First-principles data

Crystal  Space group  Method  Result
ZrTi2Mn  Immm  DFT-r2SCAN  CIELAB lightness 81; a* (CIELAB colour) 0.00; color parameter b* 0.00; CIELAB chroma C* 0.00
YS2  Pnma  r2SCAN shifted to the HSE06 gap  RI (long-wavelength limit) 2.81; high-frequency relative permittivity 7.87; index of refraction n for 589 nm light 3.07; long-wavelength birefringence 0.372; birefringence Δn at 589 nm 0.556; photon energy hν at the 1 per micron onset of direct absorption 2.72 eV
orthorhombic InCu2La  No. 51  DFT-r2SCAN  absolute value of eQV_zz/h at the indium nucleus 93.5 MHz; highest ν_NQR(In) 15.5 MHz
rhombohedral ThRaSb2  No. 166  r2SCAN shifted to the HSE06 gap+SOC  ordinary index n_o at 589 nm (E ⊥ c) 3.50; n (E ∥ c, λ = 589 nm) 3.23